Calculated properties

Crystal	Space group	System	Theory	Result
ordered In₂.₅Ga₀.₅S₄	I4̄	V_S⁰ (next to 1 Ga and 3 In), vs. pure elements, 28 atoms/cell	DFT (r2SCAN)	formation energy 1.63 eV
(101̄1)-oriented ilmenite-type ZnSnO₃ surface	-	13.1 Å thick film	SevenNet-l3i5 (machine-learned potential)	surface energy 1.48 J/m2
MgBiO₃	R3	Li_Mg (site 1 of 2), on 1 of 8 sublattice sites	r2SCAN+D3(BJ)-ATM	net spin moment of the cell 1 μB; largest spin moment on one atom 0.080 μB
(010)-oriented SrAu₂SnS₄ surface	I222	15.2 Å thick film	DFT (r2SCAN)	mean distance to the nearest neighbour 2.420 Å; distance between the film's outermost nuclei 14.60 Å; shortest distance between two atoms 2.314 Å